Simulation summary

Crystal  System  Theory  Remark  Adsorption energy (negative if bound) [eV]
adsorbed AlCl3 on clean In0.5Ga0.5As(110)  coverage 0.69 per nm², intact  rev-vdW-DF2//r²SCAN+rVV10  the same calculation in r2SCAN+rVV10 missed its lab check; the alloy is an ordered stand-in; counts from the monomer, though the vapour can be largely dimers  -1.91